First-principles data

When Pd3P2Se6S2 (P-3m1) is calculated with r²SCAN+rVV10, the √⟨u²⟩ per Cartesian component for Pd at 0 K is 0.041 Å, the √⟨u²⟩ per Cartesian component for P at 0 K is 0.050 Å, the √⟨u²⟩ per Cartesian component for Se at 0 K is 0.045 Å and the √⟨u²⟩ per Cartesian component for S at 0 K is 0.068 Å. We ran r2SCAN on cubic Zn3N2 and found that its average vibrational frequency of the zinc atoms is 164 cm-1 and its average vibrational frequency of the nitrogen atoms is 458 cm-1.